DFT results

At the r2SCAN+rVV10 level, the band of the torsion of OH bonded to Hf (one mode per cell) at the reacting site before the step Hf-O-H* + HfCl4 → Hf-O-HfCl3* + HCl (earlier: HfCl4 binds at O-H and loses Cl as HCl, then H2O replaces the grafted group's Cl with OH, releasing HCl (three times)) on low-cristobalite SiO$_2$(101) (single-silanol coverage: 4.9 nm⁻²) (simulation cell of 1.6 nm²) (remark: less sure, as it couples to atoms that were held) shows a share of the named motion in the band of 79 %.